DFT results

MoSe2, sheet, -0.5% uniaxial strain along a shortest lattice vector
functional: PBEsol
lowest zone-centre optic mode frequency (negative when imaginary): 168.1 cm⁻¹